First-principles data

## ZnNi2CoSc4 (space group R-3m, rhombohedral)
r²SCAN results
bulk modulus B_0: 99 GPa